DFT results

1. amorphous In-Ga-Zn oxide (In:Ga:Zn = 1:2:1), O atom (bonded to 2 Ga and 1 Zn; 2.65 Å from the defect) at an O vacancy (charge 0; the missing O was bonded to 2 Ga and 2 Zn; nearest metals Ga at 1.3 Å, Zn at 1.8 Å, Zn at 2.0 Å, Ga at 2.4 Å and Ga at 3.2 Å): r2SCAN meta-GGA (remark: not checked against measurements; a learned potential made the glass; includes a lasting rearrangement of the glass; with the core hole its sign may differ) O 1s binding energy shift in the initial-state approximation, relative to the O mean in the pristine film 0.10 eV, defect-induced initial-state shift in the O 1s binding energy of the same atom -0.01 eV
2. W deposition via W(CO)₆(g) + 18/5 CH₃CH(CH₃)OH(g) → W(s) + 24/5 CH₃C(CH₃)O(g) + 12/5 CO₂(g): RPBE//rev-vdW-DF2 (remark: this method missed its lab check, putting depositions too far uphill) ΔEel for the reaction -1.12 eV, free energy change of the reaction at 200 °C, 1 bar of each gas -3.22 eV, free energy change of the reaction at 300 °C, 1 bar of each gas -3.61 eV, free energy change of the reaction at 400 °C, 1 bar of each gas -4.00 eV
3. polar orthorhombic hafnia [Pca2₁], F–F complex (F_O–F_O), charge +1, spin 1/2, on the O site with 3 Hf at a mean 2.10 Å and the O site with 3 Hf at a mean 2.10 Å, about C1 symmetry, nucleus: Hf with 5 O at 2.05 to 2.31 Å and 2 F at 2.17 to 2.31 Å, with the most spin: HSE06 hybrid DFT (remark: this charge is never the stable one; the electron may be partly the host's own) Voronoi spin population of the atom 0.275 electrons, atomic s spin population ρs (PAW sphere) 0.002 electrons, local p-channel spin population (PAW-sphere projection) 0.003 electrons, Nd↑ − Nd↓ in the atom's PAW sphere 0.244 electrons
4. Ga₂O₃ (amorphous), reaction Ga-O + HF → Ga-F + H-O of one molecule with one Ga-O bond, at one 1.79 Å bond picked for a low transition state, with the attacked Ga bonded to 4 O, and the leaving O to 2 Ga at an angle of 103° to the bond, in the product: r2SCAN+rVV10 (remark: a learned potential made the glass; other bonds change too; the molecule falls apart with next to no barrier; the attacked bond doesn't fully break) QTAIM charge of the attacked Ga center 2.00 e, Bader effective charge of the departing O atom -1.25 e, QTAIM charge of the molecule's F atom -0.79 e, net Bader charge on the transferring H 0.64 e
5. gas-phase reaction Ru(dmpd)2 + SiH(NH2)3 → RuH(dmpd) + Si(NH2)3(CH(C(CH2)(CH3))2), second reactant: a molecular model of a hydride on nitride; surface modeled: silicon nitride; dmpd: 2,4-dimethylpentadienyl: ωB97X-D3(BJ) Ru-H distance (new bond, first product) 1.64 Å, Mayer bond order of the new Ru-H bond in the first product 0.88, Hirshfeld atomic charge of ruthenium in product 1 0.33 e, new Si–C bond length in the second product 1.90 Å, Mayer bond order of the new Si-C bond in the second product 0.94, Hirshfeld charge of the silicon atom in the second product 0.45 e
6. amorphous In-Ga-Zn oxide (In:Ga:Zn = 4:1:1), Ga atom (bonded to 5 O; 3.88 Å from the defect) at interstitial H (charge -1; as a hydroxyl; nearest metals Zn at 2.4 Å, In at 2.6 Å, In at 2.7 Å, In at 3.0 Å and In at 3.3 Å): LAK on r2SCAN geometries (remark: such values missed their lab check; a learned potential made the glass; metals trap two of the electrons, and in HSE06 such forms are almost never as stable as charge +1; includes a lasting rearrangement of the glass; the sign means little, as η is near 1) ⁷¹Ga quadrupole coupling constant (C_Q) 17.0 MHz
7. Cl occupying the oxygen site in a-InGaZnO₄, at an O site originally bonded to Ga at 1.83 Å, Zn at 1.93 Å, Zn at 1.96 Å: HSE06 hybrid DFT (remark: a learned potential made the glass; not checked against measurements; one site in one model; one of its charges may have a lower form; includes a lasting rearrangement of the glass) (+/-) CTL below the CBM -1.51 eV
8. the reaction Ni(cyclo[CCHCHCHCH])(CH2CHCH2)* → Ni(CH2CHCH2)* + cyclo[CCHCHCHCH]* on Al-terminated NiAl(100): rev-vdW-DF2 (remark: the saddle has no imaginary mode on a rigid slab; close to its periodic image, so may depend on the cell's size) Ni–C distance in the transition state, breaking bond 2.79 Å, q_Bader(ads) at the TS -3.26 e, ZPVE correction to the forward barrier height -0.01 eV